DFT results

When InAl<sub>3</sub>O<sub>6</sub> (space group Cm) is calculated with SevenNet-0 (machine-learned potential), the volume is 10.9 Å³/atom.
Experiment gives Sn (I41/amd) a mean surface energy of 0.673 J/m² (at melting point, in vacuum, zero creep). We ran revPBE on β-Sn(1 0 0) surface (space group I4<sub>1</sub>/amd) (5.9 Å thin film) (remark: doubtful: it includes the strain energy of another functional's geometry) and found that its surface energy is 0.28 J/m2.
When the (110) surface of InGa2As3 (space group Cmc21) (12.0 Å film) is calculated with PBEsol, the ionization energy is 4.97 eV.
When the (111) surface of NiSi2 (space group Fm-3m) (12.4 Å film) is calculated with PET-MAD-S 1.6 (machine-learned potential), the surface energy is 1.27 J/m2.
We ran r2SCAN on MnP-type RhGe(0 0 1) surface (6.5 Å thin film) and found that its work function is 4.72 eV.
When a neutral missing As atom (site 7 of 7) in Ga<sub>3</sub>Al<sub>4</sub>As<sub>7</sub> (space group Cm) (42-atom supercell) is calculated with PBE, the mean outward shift of the defect site's first shell of neighbours is -0.282 Å and the largest shift of a host atom is 0.404 Å.
We ran LDA on Y<sub>2</sub>Ti<sub>2</sub>GeSi (space group P4mm) and found that its lattice constant a is 3.958 Å and its lattice constant c is 7.485 Å.
We ran rev-vdW-DF2 on an atomically thin sheet of monoclinic In4TeSeS2 (space group Pm, no. 6) (1L) and found that its mean electron effective mass is 0.20 m_e.
When the (10-10) surface plane of moncheite (PtTe<sub>2</sub>) (10.5 Å thin film) is calculated with PBE, the surface energy is 0.50 J/m2.
We ran PBE on HfSiC<sub>2</sub>(10-10) surface (space group P6<sub>3</sub>mc) (5.8 Å thin film) and found that its electron affinity is 3.79 eV.
We ran PBEsol on WMo<sub>3</sub>(0 1 0) surface (space group Cmmm) (11.1 Å thin film) and found that its surface energy is 3.18 J/m2.
We ran PBEsol on Sr<sub>2</sub>PbAl<sub>3</sub>Ge<sub>3</sub>H<sub>3</sub> (space group R3) (remark: doubtful: the gap is so narrow that the bands may be inverted) and found that its hole mass (harmonic mean over directions) is 0.406 m_e.